Simulation summary

potassium hydrogen fluoride (space group Pnnm), (010) slab
functional: r2SCAN+rVV10
surface formation energy: 0.21 J/m²